Simulation summary

hexagonal Li3P (space group P6_3/mmc, no. 194), biaxially strained by +1.5% in the (11-20) plane
functional: WC
CBM effective mass: 0.29 mₑ